r²SCAN predicts that a neutral Ga-on-P antisite defect (Ga_P) (next to 4 Ga) in Ga2InP3 (space group Pmn21) (24-atom cell, chemical potentials of the pure elements) (remark: doubtful) has a formation energy of 2.56 eV.
r2SCAN+SOC gives a neutral Be vacancy defect (v_Be) (site 2 of 3) in Be12Pd (space group I4/mmm) (52-atom cell, Be-rich growth conditions) a formation energy of 0.39 eV.
PBEsol gives a neutral Rh vacancy defect (v_Rh) in Rh2YZn3 (space group P6/mmm) (36-atom cell, chemical potentials of the pure elements) a formation energy of 1.51 eV.
r2SCAN+SOC gives a neutral Zn vacancy (site 2 of 2) in ZnMoO4 (space group C2/m) (24-atom cell, from the pure elements) a formation energy of 5.61 eV.